Computed values

| compound | case | theory | remark | result |
|---|---|---|---|---|
| gas-phase dissociative electron attachment e⁻ + Co(MeCp)(CO) → Co(CO) + MeCp⁻ | - | r2SCAN-D4//ωB97X-D3(BJ) | not checked against measurements | 0 K thermochemical limit for the reaction 2.29 eV |
| cleavage of the Si–N bond of the silicon nitride cluster model Si(NH2)2(OH)-N(SiH3)2 by H3PO4 in aqueous solution | explicit solvation by 3 further H2O, 1 mol dm⁻³ etchant, by an associative mechanism | ωB97M-V/SMD//B3LYP-D4 | this method missed its lab check | ΔE_elec of the product complex vs. separated reactants -94.9 kJ mol⁻¹ |
| amorphous InGaO_x (In/Ga = 2/1) | O atom (neighbours Ga at 1.84 Å (which has 4 O), In at 2.13 Å (5 O), In at 2.28 Å (5 O), In at 2.29 Å (6 O); 2.7 Å from the defect) at an O vacancy holding one H (charge +1; as H on metal; the missing O was bonded to 2 In and 1 Ga; nearest metals In at 2.0 Å, In at 2.1 Å, Ga at 2.8 Å, In at 3.1 Å and Ga at 3.2 Å) | HSE06 ΔSCF on r2SCAN geometries | not checked against measurements; a learned potential made the glass; includes a lasting rearrangement of the glass; without the cell's charged background, about 0.2 eV higher per unit of positive charge | XPS chemical shift ΔEb of the O 1s level relative to its mean in the defect-free film 0.50 eV |
| a Si vacancy near the interface of HfO2/SiO2 on Si0.75Ge0.25(001) strained to Si | 1.7 Å into the Si0.75Ge0.25 from interface 1, the upper (001) face of Si0.75Ge0.25 against SiO2, at a site bonded to 1 Ge + 3 Si | HSE | one site in one model; shallow levels aren't counted; a nearby site is lower; a lower state of another sort isn't counted; includes a wider rearrangement of the stack | stable defect charge at EF − EV = 0, with EV that of Si0.75Ge0.25 0.00 e; q (EF at Si0.75Ge0.25 CBM) -4 e |